{"formula": "luzonite Ga0.75Al0.25As", "sg": "P-43m, no. 215", "case": "Cd substituting for Ga (CdGa), alloy with ordered site occupancies", "xc": "DD-RSH-CAM", "d_min(Cd–As), q = -1 [Å]": 2.58, "Cd off-site displacement, q = -1 [Å]": 0.01}